At the the study of doping limits (r2SCAN, against HSE06's band edges) level, NaCuSe2 (Pnnm) shows a CBM energy minus n-type Fermi-level pinning energy of -0.32 eV.
According to the study of doping limits (r2SCAN+rVV10, against HSE06's band edges), Cu2HgSiTe3S (Cm) has a CBM energy minus n-type Fermi-level pinning energy of 0.37 eV, a p-type doping limit above the VBM of -0.24 eV and a lesser of the p-type doping limit above E_V and the n-type doping limit below E_C of -0.24 eV.
At the the study of doping limits (r2SCAN+rVV10, against HSE06's band edges) level, Ga2SbP (I-42d, no. 122) shows a CBM energy minus n-type Fermi-level pinning energy of 0.12 eV.
According to the study of doping limits (r2SCAN+rVV10, against HSE06's band edges), CuSbS (Pnma) has a CBM energy minus n-type Fermi-level pinning energy of -0.07 eV and a p-type doping limit above the VBM of -0.88 eV.
At the the study of doping limits (r2SCAN, against HSE06's band edges) level, Nb3TiO6 (R-3, no. 148) shows a CBM energy minus n-type Fermi-level pinning energy of -0.36 eV.
According to the study of doping limits (r2SCAN+rVV10, against HSE06's band edges), chalcopyrite GaLiTe2 has a CBM energy minus n-type Fermi-level pinning energy of 0.90 eV.
According to the study of doping limits (r2SCAN, against HSE06's band edges), AlSiCN (P3m1, no. 156) has a CBM energy minus n-type Fermi-level pinning energy of 1.12 eV, a p-type doping limit above the VBM of 1.06 eV and a higher of the two doping limits, each measured into the gap from its band edge of 1.12 eV.
At the the study of doping limits (r2SCAN+rVV10, against HSE06's band edges) level, Cu2TeCl2 (P-1) shows a CBM energy minus n-type Fermi-level pinning energy of -0.53 eV.